We ran LDA on Cs2Hg2Sb2Se3S3 (Cm) and found that its average volume per atom is 29 Å3/atom.

We ran PBEsol on Hf3Sb2S3 (P-62m) and found that its average volume per atom is 22 Å3/atom.